DFT-r2SCAN gives O at the Cu/TiN coincidence phase boundary with (111) planes facing each other and Ti-terminated TiN (solute at its lowest-energy site, one per 0.66 nm², with TiN strained -2.4% and -2.4% to fit a 4:3 surface-cell match at 30° rotation) (remark: an idealized interface, with no sites tried inside the TiN) a shortest O-Ti distance from the solute of 2.02 Å, a shortest O-Cu distance from the solute of 2.08 Å, a Bader charge of the O solute of -1.31 e and a Voronoi volume of the O solute of 8.9 Å³.